Formula; Symmetry; System; Theory; Distance between the top and bottom atomic planes of the slab [Å]; Separation of the closest pair of atoms [Å]
Rb₂PtH₆; Fm3̄m; (110) slab, 8.9 Å thick film; HSE06; 8.217; 1.625
Ba₂NH; P3̄m1; (112̄0) slab, 7.7 Å thick film; HSE06; 6.143; 2.474
SrHF; P4/nmm; (100) slab, 14.3 Å thick film; HSE06; 12.47; 2.413
CsAlH₂; Cmcm; (100) slab, 5.9 Å thick film; HSE06; 4.188; 1.651